Si(001) with an overlayer of SiO2 (model 2), Si atom (bonded to 4 Si at 2.32 to 2.39 Å; 2.5 Å from the defect's centre; 1.4 Å into the Si from the interface) at an O vacancy with added H (charge 0; spin moment 1 μB; 1.1 Å into the Si from the interface) in a stack / r2SCAN ΔSCF on HSE06 geometries (remark: atoms' shifts narrowly missed their lab check; one small model of the interface; the mean of any spin-split line; the passivant doesn't stay bonded at the defect; the frozen core made Si's shifts 12% too large in test molecules) / ΔBE(Si 2p) vs. the interior mean of defect-free Si -0.21 eV